Simulation summary

Q: What does HSE06 on r2SCAN geometries give for a Zn atom (bonded to 4 O at 1.87 to 2.00 Å) in non-crystalline InGaZnO4 (quenched, defect-free, sample ID 2) (remark: such values missed their lab check; a learned potential made the glass)?
A: The nuclear quadrupole coupling constant C_Q of ⁶⁷Zn is -24.3 MHz.

Q: What does LAK on r2SCAN geometries give for a Zn atom (bonded to 4 O; 3.04 Å from the defect) at interstitial H (charge -1; as H on metal; nearest metals In at 1.8 Å, In at 2.0 Å, In at 2.9 Å, Zn at 3.0 Å and Zn at 3.0 Å) in non-crystalline In–Ga–Zn oxide with [In]:[Ga]:[Zn] = 1:1:2 (remark: such values missed their lab check; a learned potential made the glass; usually not the lowest form at this charge; includes a lasting rearrangement of the glass)?
A: The nuclear quadrupole coupling constant C_Q of ⁶⁷Zn is 29.6 MHz.

Task: estimate the r2SCAN with semicore states result for a Zn atom (bonded to 4 O at 1.90 to 2.07 Å) in non-crystalline In–Ga–Zn oxide with [In]:[Ga]:[Zn] = 1:1:4 (quenched, defect-free, sample ID 3) (remark: such values missed their lab check; a learned potential made the glass; the sign means little, as η is near 1).
Answer: nuclear quadrupole coupling constant C_Q of ⁶⁷Zn -23.0 MHz